crystal & space group & case & theory & remark & result \\
\hline
zinc-blende InP & - & substitutional tin impurity at the indium site (Sn_In), in its lowest form at each charge & DFT (r2SCAN) & - & diagonal component of the isotropic elastic dipole tensor, P11 = P22 = P33 (charge state +1, EF at VBM, positive for lattice expansion) 0.8 eV \\
rock-salt TaC & - & substitutional tungsten impurity at the tantalum site (W_Ta) & RPBE & not checked against measurements & principal value of the isotropic elastic dipole tensor, P (positive = expansive) -3.1 eV \\
zinc-blende ZnSe & F-43m & interstitial F, in the lowest form on its migration path & DFT (r2SCAN) & not checked against measurements & diagonal component of the isotropic elastic dipole tensor, P11 = P22 = P33 (charge state -1, EF at VBM, positive for lattice expansion) 2.1 eV \\
BN & F-43m & beryllium–carbon defect pair (Be_B–C_N), in its lowest form at each charge & DD-r²SCAN & the pair may not be bound; not checked against measurements & diagonal component of the isotropic elastic dipole tensor, P11 = P22 = P33 (charge state -2, EF at VBM, positive for lattice expansion) 14.0 eV \\